Computed values

1. reaction Ru(Me-amd)2(CO)2* → Ru(Me-amd)(CO)2* + Me-amd* on Al-terminated RuAl(100) precovered with 14.9 Al per nm², 1.61 nm² cell, Me-amd: N,N'-dimethylacetamidinate: rev-vdW-DF2 (remark: the surface itself rearranges; the layer is metastable; DFT didn't follow the whole path) length of the breaking Ru-N bond in the transition state 2.19 angstrom, magnitude of the imaginary frequency at the transition state in the rigid-slab approximation 124 cm⁻¹, zero-point energy correction to the forward activation energy -0.10 eV